DFT results

Crystal; Space group; Method; Remark; Result
CuHfSe₅Sr₂; Cmc2₁; r²SCAN+rVV10; -; "Bader volume averaged over Sr sites 18.6 Å³; Bader volume averaged over Cu sites 13.9 Å³; Bader volume averaged over Hf sites 13.4 Å³; Bader volume averaged over Se sites 31.3 Å³"
GeMnRuV; F-43m; DFT (r2SCAN); -; "reflectance at 450 nm 56 %; reflectance at 550 nm 66 %; reflectance at 633 nm 63 %; reflectance at 650 nm 63 %"
CuGe₃Se₄; Pmn2₁; hybrid DFT (HSE06); -; calculated energy band gap 0.0 eV
As₂GdRb₃S₈; C2/c; r²SCAN+rVV10; -; saturation magnetisation μ_0M_s 0.20 T
BBa₃N₃; P4/mmm; hybrid DFT (HSE06); -; "calculated direct band gap 1.42 eV; calculated E_gap with SO coupling 1.32 eV"
BiCsMgPo₃; P2₁/m; r²SCAN+rVV10; -; "Bader volume averaged over Cs sites 40.8 Å³; Bader volume averaged over Mg sites 8.0 Å³; Bader volume averaged over Bi sites 29.0 Å³; Bader volume averaged over Po sites 54.8 Å³"
La₂MnRh₃Sn₄; P-4m2; DFT (r2SCAN); -; "Rh 4d electron count per atom (filled states) 8.5; barycentre of the filled part of the Rh 4d band referenced to the Fermi energy -2.25 eV; Sn 5s electron count per atom (filled states) 1.3; barycentre of the filled part of the Sn 5s band referenced to the Fermi energy -7.76 eV; Sn 5p electron count per atom (filled states) 2.8; barycentre of the filled part of the Sn 5p band referenced to the Fermi energy -2.82 eV"
BrClPb; Pnma; r²SCAN+rVV10; -; bulk elastic modulus 36 GPa
Mg₆SSe₅; C2/m; GW (G0W0 from r²SCAN); -; "calculated direct band gap 3.79 eV; Z_VBM 0.79; Z(CBM) 0.82; calculated E_gap with SO coupling 3.54 eV; calculated SOC-corrected minimum direct gap 3.78 eV"
PbUSn2S6; R3; r²SCAN shifted to the HSE06 gap with spin–orbit coupling; -; "RI at 589 nm (polarization ⊥ c) 3.43; refractive index nc at 589 nm 3.33"
Li₂MoO₆Pa; P-1; DFT (r2SCAN); -; "average Li Bader charge 0.90 e; average Pa Bader charge 3.00 e; average Mo Bader charge 2.65 e; average O Bader charge -1.24 e"
GaN₂SbTi₄; P-6m2; DFT (r2SCAN); -; "L* (CIELAB colour) 80; a* -4; b* value 5; C*ab 6"
CuNi; Cmmm; DFT (r2SCAN); -; ρ × λ (worst axis) 9.90 ×10⁻¹⁶ Ω m²
InN₄ReSr₂; P-1; DFT (r2SCAN); -; effective mass of electrons 1.60 m_0
AuPdZn₂; P4/mmm; DFT (r2SCAN); metallic, and in good metals electrons carry most of the heat; "Pugh's ductility index (B/G) 5.38; longitudinal wave velocity 3.89 km/s; shear-wave speed cs 1.50 km/s; average sound velocity 1.70 km/s; Debye characteristic temperature 207 K; minimum lattice thermal conductivity κ_min 0.64 W/m·K"
AgBr₄K₂Rb; Cmcm; r²SCAN+rVV10 shifted to the HSE06 gap; -; "refractive index in the long-wavelength limit 1.69; ε_inf 2.87; refractive index at 589 nm 1.72; double refraction at long wavelengths 0.022; optical birefringence at 589 nm 0.026; Abbe coefficient 31"